## TaSiC2 (P3m1, No. 156), nitrogen on the carbon site (site 3 of 6), sublattice concentration 1/18
GGA-PBE results
N(E) within ~0.4 eV of E_F: 0.342 states/eV per atom

## β-NaFeO2-type lithium gallium sulfide, (010) face, 15.8 Å thick
GGA-PBEsol results
avg. NN distance r_NN: 2.296 angstrom
height difference between the highest and lowest nuclei in the film: 14.39 angstrom
minimum nearest-neighbour distance: 2.152 angstrom

## TiNbMn2Fe2 (Cmc21)
rSCAN results
remark: doubtful: it includes the strain energy of another functional's geometry
excess enthalpy over a mechanical mixture of P63mc TiNbFe4 and P63mc TiNbMn4: 71.33 meV atom⁻¹

## ordered GeS0.5Te0.5 (Cm, No. 8), boron on the germanium site (site 1 of 2), sublattice concentration 1/18
GGA-PBE results
remark: doubtful: it includes the strain energy of another functional's geometry
substitution energy: 1.75 eV

## ordered Sn0.5Si2.5N4 (R-3m, No. 166), neutral oxygen in an interstitial position, 28-site supercell
r²SCAN results
largest displacement magnitude among host-lattice atoms: 0.477 angstrom

## NaLiBa2Ca4N2 (Amm2, No. 38)
GGA-PBEsol results
N(E) within ~0.4 eV of E_F: 0.681 states/eV per atom
excess enthalpy over a mechanical mixture of P-6m2 NaLiBa6N2 and P-6m2 NaLiCa6N2: 11.85 meV atom⁻¹

## ordered Cd0.5Zn0.5S (R3m, No. 160), (11-20) face, 5.9 Å thick
HSE results
IP: 6.57 eV

## Na2LiSbO4 (P-6m2, No. 187), magnesium on the lithium site, biaxially strained by -1% in the ordered crystal's own (0001) plane, 1 out of 4
GGA-PBEsol results
theoretical max. energy gap near E_F: 0.274 eV
theoretical energy gap between occupied and unoccupied states: 0.000 eV

## ordered Ge0.25Si0.75 (P3m1, No. 156), neutral lithium in an interstitial position, 36-site supercell
PW91 results
theoretical max. energy gap near E_F: 0.308 eV
theoretical energy gap between occupied and unoccupied states: 0.000 eV

## θ-Al2O3 (C2/m), (001) surface, 10.9 Å film
PBE+D3(BJ) results
remark: doubtful: it includes the strain energy of another functional's geometry
surface energy γ: 1.92 J/m^2
measured: Al2O3 (phase not stated): mean surface energy = 0.905 J/m² (face)

## Si2GeSn (R3m), (11-20) surface, 6.1 Å film, hydrogen-capped
GGA-PBEsol results
E_vac − E_CBM: 3.29 eV

## Fe3Co2Ni3 (Pm, No. 6)
PET-OMat-S (machine-learned potential) results
compression modulus: 89 GPa

## InGaSeTe, sheet
WC results
remark: doubtful
E_vac − E_CBM: 4.50 eV

## Pt4S2SbSe5 (P3m1, No. 156), distant dopant pair
PBE+D3(BJ) results
cell length a: 7.513 angstrom
c-axis length: 9.569 angstrom
shortest Sb···Sb pair distance d_min: 4.782 angstrom

## Cd3Zn2Se4Te (Cm), (010) surface, 4.3 Å film
GGA-PBE results
surface energy γ: 0.19 J/m^2

## ST12 germanium, (001) face, slab thickness 7.1 Å, H-passivated
HSE results
theoretical minimum vertical band gap: 2.151 eV

## ordered W0.5Mo0.5Se2 (P-6m2, No. 187), neutral selenium vacancy defect (next to 3 W), 24-atom cell, chemical potentials of the pure elements
PBE+D3(BJ) results
E_form: 3.19 eV

## pyrite copper disulfide, neutral sulfur vacancy defect, 24-site supercell
GGA-PBE results
largest displacement magnitude among host-lattice atoms: 0.139 angstrom

## cadmium germanium nitride (CdGeN2), thin film exposing the (11-20) face, approximately 8 Å thick, indexed in the ordered unit cell, with Hg on the outermost Cd sites
GGA-PBEsol results
IP: 5.43 eV

## MgCdTe2 (P4/mmm), V substituting for Cd, 1 in 8
DFT-LDA results
N(E) within ~0.4 eV of E_F: 0.236 states/eV per atom
electron spin polarization in an energy window around E_F: 42.51 %
total spin moment m_s of the cell: 2.118 Bohr magnetons
maximum site-projected spin moment: 1.980 Bohr magnetons

## HgTe (F-43m), (110) surface, 4.6 Å film
r²SCAN results
surface energy γ: 0.12 J/m^2

## YSc2In2N5 (C2/m, No. 12), (100) face, 9.5 Å thick
rev-vdW-DF2 results
WF: 5.31 eV

## Sm-type metallic lithium, substitutional gold (site 1 of 2), sublattice concentration 1/48
GGA-PBE results
remark: doubtful: it includes the strain energy of another functional's geometry
substitution energy: -1.54 eV

## Li3PS2Se2 (P-421m, No. 113), (100) face, 15.4 Å thick
GGA-PBE results
avg. NN distance r_NN: 2.271 angstrom
height difference between the highest and lowest nuclei in the film: 14.89 angstrom
minimum nearest-neighbour distance: 2.044 angstrom